The (110) surface of zinc-blende ZnSe [F-43m] (12.0 Å film) was studied in HSE06@PBE, where its computed minimum direct band gap equals 2.682 eV. In experiments on bulk ZnSe (F-43m), the band gap is 2.6 eV (0 K). A sheet of 1T-SnSSe (1 monolayer) was studied in rev-vdW-DF2, where its computed minimum direct band gap equals 1.296 eV. a (110)-oriented ZB gallium arsenide surface (film 14.2 angstroms in thickness) was studied in HSE06@PBE, where its computed minimum direct band gap equals 1.349 eV. When bulk GaAs (sphalerite, F-43m) is measured, the band gap is 1.42 eV (298 K). Within PBE0@PBE, γ-SnF2 [P41212] is found to have a computed minimum direct band gap of 5.544 eV.